Computed values

[r2SCAN+U] Ta2CoO6 (space group Fddd): shear modulus = 49 GPa, modulus of elasticity in tension = 135 GPa
[HSE06 hybrid DFT] 3R-WSe2 (space group R3m): computed direct band gap = 2.03 eV; vs experiment: WSe2 (2H, P63/mmc): smallest direct gap = 1.73 eV